| Compound | Space group | System | Method | Surface energy σ [J m⁻²] |
|---|---|---|---|---|
| Mn2HgS3 | Imm2 | (100) surface, 8.1 Å film | PET-OMat-S (machine-learned potential) | 0.35 |
| (110) tetragonal LaOBiTe2 surface | P4/nmm, No. 129 | 8.5 Å film | PBEsol | 0.48 |
| (110) L10 NiCu surface | P4/mmm, No. 123 | 10.5 Å film | EAM (force field) | 1.68 |
| (11-20) hexagonal MnCo surface | P-6m2, No. 187 | 6.1 Å film | MEAM (force field) | 1.80 |